DFT results

| Compound | Space group | Case | Theory | Remark | Highest Γ-point phonon frequency [1/cm] |
|---|---|---|---|---|---|
| tetragonal Ti4IrAu | No. 123 | - | hybrid DFT (HSE06) | without LO-TO splitting | 365 |
| tetragonal Pt4Ta3Nb | No. 139 | cell parameters taken from Pt4NbV3 | DFT-PBEsol | without LO-TO splitting | 284 |